Au1 Cs1 Sb1 (space group Cmcm)
functional: HSEsol
net magnetization: 0.00 μB per atom

Mg1 N5 Ta1 Ti2 (space group Cm)
functional: r2SCAN+rVV10
net magnetization: 0.00 μB per atom